{"compound": "SbS", "space_group": "P-3m1", "system": "neutral Sb vacancy (site 1 of 3), 36-atom cell", "method": "r2SCAN+D3(BJ)", "theoretical electronic gap between occupied and empty levels [eV]": 0.000}
{"compound": "NiTeO4", "space_group": "P-1", "system": "neutral Te-on-Ni antisite, 36-atom cell", "method": "DFT-PBEsol", "remark": "doubtful: it relaxed to a cell whose proportions differ from the given one's by over 8%", "theoretical electronic gap between occupied and empty levels [eV]": 0.000}
{"compound": "pyrite-type PbO2", "system": "rhodium-for-lead substitution (Rh(Pb)), site fraction 1/8", "method": "DFT-PBEsol", "remark": "doubtful: the moment doesn't fit the electron count, so bands are partly filled on this k-mesh", "theoretical electronic gap between occupied and empty levels [eV]": 0.000}
{"compound": "rhombohedral CsReF6", "space_group": "No. 148", "system": "bromine-for-fluorine substitution (Br(F)), site fraction 1/18", "method": "DFT-HSE06", "theoretical electronic gap between occupied and empty levels [eV]": 1.711, "net spin magnetisation per cell [Bohr magnetons]": 6, "largest atomic spin magnetic moment [Bohr magnetons]": 1.727}
{"compound": "monoclinic CsLiMgS2", "space_group": "No. 12", "system": "neutral sulfur vacancy defect (Vac(S)) (5-fold site), 30-site supercell", "method": "DSH", "theoretical electronic gap between occupied and empty levels [eV]": 3.092}
{"compound": "rhombohedral ordered Mg0.75Zn0.25O", "space_group": "No. 160", "system": "silver-for-magnesium substitution (Ag(Mg)) (site 2 of 6), 16.7% Ag-doped", "method": "DFT-HSE06", "theoretical electronic gap between occupied and empty levels [eV]": 1.771, "net spin magnetisation per cell [Bohr magnetons]": 1, "largest atomic spin magnetic moment [Bohr magnetons]": 0.410}
{"compound": "triclinic Ga7NP2As4", "space_group": "No. 1", "system": "selenium-for-arsenic substitution (Se(As)) (site 4 of 4), site fraction 1/8", "method": "DFT (LDA)", "theoretical electronic gap between occupied and empty levels [eV]": 0.000}
{"compound": "triclinic Ag2VAsO6", "space_group": "No. 2", "system": "cadmium-for-silver substitution (Cd(Ag)) (3-fold site), site fraction 1/8", "method": "DD-RSH-CAM", "theoretical electronic gap between occupied and empty levels [eV]": 2.794, "net spin magnetisation per cell [Bohr magnetons]": 1, "largest atomic spin magnetic moment [Bohr magnetons]": 0.795}